1. Cu4CdLi5 in Cmmm, #65: PBEsol average DOS within approximately ±0.2 eV of the Fermi level 0.290 states/eV per atom
2. Ni2RhTi in I4/mmm, #139: LDA atomic volume 11.9 Å3/atom
3. Mn4NiCo3 in Im-3m, #229: HISS computed VBM–CBM gap 0.00 eV
4. GaSrCaSi in Amm2, #38: LDA (remark: doubtful) average band velocity magnitude at EF 3.510 10⁵ m/s
5. ZrCdO3 in Pnma, #62: r²SCAN (remark: without LO-TO splitting) highest phonon wavenumber at q = 0 (without LO–TO splitting) 753 cm⁻¹
6. AlAsO4 in Cmcm, #63: TASK effective mass of electrons 0.49 mₑ
7. SnMg6S8 in Fm-3m, #225: PBEsol computed VBM–CBM gap 1.32 eV
8. In6P2AsSb3 in P3m1, #156: HISS computed VBM–CBM gap 0.27 eV
9. MnInCu2Se4 in I-42m, #121: PET-OMat-S (machine-learned potential) GH 15.53 GPa, E_Hill 42.66 GPa, stiffness matrix element C11 68.60 GPa, stiffness matrix element C12 50.72 GPa, stiffness matrix element C13 49.72 GPa, stiffness matrix element C33 67.68 GPa
10. Ag2SiSe3 in P21/c, -2.4% uniaxial strain along [010]: HSE06 largest Si–ligand distance in the first coordination shell 2.324 angstrom, mean strain normal to the load axis 0.936 %
11. W5Mo3 in I-4m2, #119: PBEsol bulk modulus 308 GPa
12. Ge2TeSe4S2 in C2, #5, -3% [010] uniaxial strain: r²SCAN+rVV10 atomic volume 23.7 Å3/atom
13. CuAu5 in P4/mmm, #123: MS-PBEl average DOS within approximately ±0.2 eV of the Fermi level 0.306 states/eV per atom
14. MgSiS3 in R-3, #148: MACE-MPA-0 (machine-learned potential) atomic volume 18.0 Å3/atom
15. rutile SnO2: LDA (remark: doubtful: it includes the strain energy of another functional's geometry) ΔHf -2.04 eV per atom [experimental value: formation enthalpy = -580.7 kJ/mol (tetragonal, 298 K)]
16. VTi3C3N in Amm2, #38: PBEsol ΘD (elastic) 978.8 K